Computed values

non-crystalline Nb2O5, reaction Nb-O + HCl → Nb-Cl + H-O of one molecule with one Nb-O bond, at one 1.79 Å bond picked for a low transition state, with the attacked Nb bonded to 6 O, and the leaving O to 2 Nb at an angle of 144° to the bond, in the product
functional: r²SCAN+rVV10
remark: a learned potential made the glass; other bonds change too; the molecule falls apart with no barrier; the attacked bond doesn't fully break
atoms-in-molecules (AIM) charge on the Nb undergoing attack: 2.86 e
Bader charge q(O) of the leaving atom: -1.26 e
Bader charge on the Cl atom of the molecule: -0.63 e
q_Bader(transferred H): 0.64 e